rhombohedral Hf2ZrCr2N5 (space group R3m, rhombohedral), (0001) in-plane biaxial strain of +0.5%; DFT (PBEsol); net spin moment 0.47 μB/atom
Mg2Zn2TeSe3 (space group R3m); DFT (PBEsol); formation energy from the elements -0.79 eV atom⁻¹
Li2TaAsO6 (space group R-3); MACE-MPA-0 (machine-learned potential) (remark: without LO-TO splitting); highest Γ-point phonon frequency 827 cm^-1
cubic Zn4WO7 (space group F-43m, cubic); DFT (LDA) (remark: without LO-TO splitting); highest Γ-point phonon frequency 814 cm^-1